Calculated properties

| compound | symmetry | theory | result |
|---|---|---|---|
| orthorhombic CrO4Pb | - | r2SCAN | V_zz(Pb) 17.8 ×10²¹ V/m²; Pb-site field-gradient asymmetry parameter 0.51; V_zz(Cr) -1.38 ×10²¹ V/m²; Cr-site field-gradient asymmetry parameter 0.61; unsigned quadrupole coupling constant (QCC) of Cr 4.99 MHz; position of the highest-frequency peak in the chromium NQR spectrum 2.65 MHz |
| SrAlF5 | C2/c | r2SCAN | V_zz(Sr) -2.78 ×10²¹ V/m²; Sr-site field-gradient asymmetry parameter 0.38; unsigned quadrupole coupling constant (QCC) of Sr 20.5 MHz; position of the highest-frequency peak in the strontium NQR spectrum 3.38 MHz; V_zz(Al) 2.87 ×10²¹ V/m²; Al-site field-gradient asymmetry parameter 0.83 |
| Br6ClCs2Sb | Fm-3m | r²SCAN+rVV10 | V_zz(Cs) 0.00 ×10²¹ V/m²; V_zz(Sb) 0.00 ×10²¹ V/m²; V_zz(Br) 45.5 ×10²¹ V/m²; Br-site field-gradient asymmetry parameter 0.00; unsigned quadrupole coupling constant (QCC) of Br 340 MHz; position of the highest-frequency peak in the bromine NQR spectrum 170 MHz |
| Ga2Pd5Yb | I4/mmm | r2SCAN | V_zz(Ga) -3.79 ×10²¹ V/m²; Ga-site field-gradient asymmetry parameter 0.00; unsigned quadrupole coupling constant (QCC) of Ga 15.7 MHz; position of the highest-frequency peak in the gallium NQR spectrum 7.84 MHz |
| CoIrNb | P63/mmc | r2SCAN | V_zz(Nb) 4.75 ×10²¹ V/m²; Nb-site field-gradient asymmetry parameter 0.00; unsigned quadrupole coupling constant (QCC) of Nb 36.8 MHz; position of the highest-frequency peak in the niobium NQR spectrum 6.13 MHz; V_zz(Co) 6.26 ×10²¹ V/m²; Co-site field-gradient asymmetry parameter 0.00 |
| Ag2F6K2Pb | C2/m | r2SCAN | V_zz(K) -0.88 ×10²¹ V/m²; K-site field-gradient asymmetry parameter 0.40; unsigned quadrupole coupling constant (QCC) of K 1.28 MHz; position of the highest-frequency peak in the potassium NQR spectrum 0.656 MHz; V_zz(Ag) 13.1 ×10²¹ V/m²; Ag-site field-gradient asymmetry parameter 0.85 |
| PdPt3Sc2Si4 | P-4m2 | r2SCAN | V_zz(Sc) 1.93 ×10²¹ V/m²; Sc-site field-gradient asymmetry parameter 0.10; unsigned quadrupole coupling constant (QCC) of Sc 10.2 MHz; position of the highest-frequency peak in the scandium NQR spectrum 2.19 MHz; V_zz(Pd) 2.48 ×10²¹ V/m²; Pd-site field-gradient asymmetry parameter 0.00 |
| Pd3Bi2S2 | I213 | r2SCAN | V_zz(Bi) 35.0 ×10²¹ V/m²; Bi-site field-gradient asymmetry parameter 0.00; unsigned quadrupole coupling constant (QCC) of Bi 357 MHz; position of the highest-frequency peak in the bismuth NQR spectrum 59.5 MHz; V_zz(S) -0.55 ×10²¹ V/m²; S-site field-gradient asymmetry parameter 0.00 |
| koutekite (As2Cu5) | - | r2SCAN | V_zz(As) -4.07 ×10²¹ V/m²; As-site field-gradient asymmetry parameter 0.51; unsigned quadrupole coupling constant (QCC) of As 30.6 MHz; position of the highest-frequency peak in the arsenic NQR spectrum 16.0 MHz |
| I2Sr4Te3 | C2/m | r²SCAN+rVV10 | V_zz(I) 6.97 ×10²¹ V/m²; I-site field-gradient asymmetry parameter 0.20; unsigned quadrupole coupling constant (QCC) of I 116 MHz; position of the highest-frequency peak in the iodine NQR spectrum 34.5 MHz |
| NiRh2Zn8 | Immm | r2SCAN | V_zz(Ni) 0.37 ×10²¹ V/m²; Ni-site field-gradient asymmetry parameter 0.85; unsigned quadrupole coupling constant (QCC) of Ni 1.44 MHz; position of the highest-frequency peak in the nickel NQR spectrum 0.803 MHz; V_zz(Rh) 5.03 ×10²¹ V/m²; Rh-site field-gradient asymmetry parameter 0.63 |
| C10H16O10Zn | P-1 | r²SCAN+rVV10 | V_zz(Zn) -2.65 ×10²¹ V/m²; Zn-site field-gradient asymmetry parameter 0.91; unsigned quadrupole coupling constant (QCC) of Zn 7.81 MHz; position of the highest-frequency peak in the zinc NQR spectrum 2.10 MHz |
| YMgAu2Ga2 | P-3m1 | r2SCAN | V_zz(Y) -1.76 ×10²¹ V/m²; Y-site field-gradient asymmetry parameter 0.00; V_zz(Mg) 0.04 ×10²¹ V/m²; V_zz(Ga) 10.4 ×10²¹ V/m²; Ga-site field-gradient asymmetry parameter 0.00; unsigned quadrupole coupling constant (QCC) of Ga 43.0 MHz |
| Ni2P2SrY | P63/mmc | r2SCAN | V_zz(Ni) 4.36 ×10²¹ V/m²; Ni-site field-gradient asymmetry parameter 0.00; unsigned quadrupole coupling constant (QCC) of Ni 17.1 MHz; position of the highest-frequency peak in the nickel NQR spectrum 8.54 MHz; V_zz(P) -0.58 ×10²¹ V/m²; P-site field-gradient asymmetry parameter 0.00 |
| Mo6Nb2Ti | P-1 | r2SCAN | V_zz(Ti) 1.44 ×10²¹ V/m²; Ti-site field-gradient asymmetry parameter 0.19; unsigned quadrupole coupling constant (QCC) of Ti 8.58 MHz; position of the highest-frequency peak in the titanium NQR spectrum 1.83 MHz; V_zz(Nb) 2.05 ×10²¹ V/m²; Nb-site field-gradient asymmetry parameter 0.47 |
| AgPtSr | P21/c | r2SCAN | V_zz(Sr) -4.78 ×10²¹ V/m²; Sr-site field-gradient asymmetry parameter 0.57; unsigned quadrupole coupling constant (QCC) of Sr 35.2 MHz; position of the highest-frequency peak in the strontium NQR spectrum 5.71 MHz; V_zz(Ag) 11.2 ×10²¹ V/m²; Ag-site field-gradient asymmetry parameter 0.64 |